Calculations on Sn4Sb2Te5Se3 [P1, triclinic] with PBEsol yield a density of states within about 0.4 eV of the Fermi level of 0.358 states/eV per atom and an energy of mixing from Sn2SbSe4 and Sn2SbTe4 in the Fdd2 structure of 11.58 meV/atom.
Calculations on Fe_Si in ZrNi2Si2 [I4/mmm, tetragonal] (1 out of 10) with HSE06 (remark: doubtful: the cell isn't fully relaxed) yield a density of states within about 0.4 eV of the Fermi level of 0.296 states/eV per atom, a spin polarisation near the Fermi level of -6.26 %, a net spin moment of the cell of 8.645 μB and a largest spin moment on one atom of 3.273 μB.
Calculations on Sc_Zr in ZrRhGa [P-62m, hexagonal] (doped with 5.56% scandium) with PBEsol (remark: doubtful: the cells may differ in a second way, such as a distortion that only some of them made, so their differences needn't come from the stated change) yield a density of states within about 0.4 eV of the Fermi level of 0.549 states/eV per atom.
Calculations on Hf_Nb (next to 12 Co, 1 Nb and 3 W) in TaNb2WCo8 [P3m1, trigonal] (1 out of 6) with r²SCAN+SOC yield a density of states within about 0.4 eV of the Fermi level of 1.389 states/eV per atom.
With HSEsol, we obtain for Ti4AgC3 [P63/mmc, hexagonal] a density of states within about 0.4 eV of the Fermi level of 0.320 states/eV per atom, a shear modulus (Hill average) of 98.42 GPa, a Young's modulus (Hill average) of 251.0 GPa, an elastic constant C11 of 416.6 GPa, an elastic constant C12 of 114.8 GPa and an elastic constant C13 of 74.20 GPa.
Calculations on Vac_Ti^× (12-fold site) in Ti6CuGa2 [P-62m, hexagonal] (cell size N_atoms = 27) with PBEsol yield a density of states within about 0.4 eV of the Fermi level of 1.227 states/eV per atom.
Calculations on Cu_Pd (site 3 of 3) in Fe3Co4Pd3 [P3m1, trigonal] (doped with 16.7% copper) with PBEsol yield a density of states within about 0.4 eV of the Fermi level of 1.113 states/eV per atom, a spin polarisation near the Fermi level of -56.24 %, a net spin moment of the cell of 31.38 μB and a largest spin moment on one atom of 2.687 μB.
With PBEsol, we obtain for Ca2La2Ir [P2/m, monoclinic] a density of states within about 0.4 eV of the Fermi level of 0.940 states/eV per atom.
With optB88-vdW, we obtain for TaSn4Se10 [P-3m1] a density of states within about 0.4 eV of the Fermi level of 0.203 states/eV per atom.
Calculations on Mg2FeGa3 [Cmcm, orthorhombic] with HSE06 yield a density of states within about 0.4 eV of the Fermi level of 0.266 states/eV per atom, a spin polarisation near the Fermi level of -4.39 % and a largest spin moment on one atom of 2.985 μB.
Calculations on a neutral Al vacancy (next to 3 Ni and 3 Pt) in Pt2NiCuAl6 [P3m1] (30-atom cell) with HSE03 yield a density of states within about 0.4 eV of the Fermi level of 0.221 states/eV per atom.
With HSEsol, we obtain for Br substituting for Se (next to 1 Nb and 2 Se) in a sheet of NbSe5 (1 in 30) a density of states within about 0.4 eV of the Fermi level of 0.247 states/eV per atom.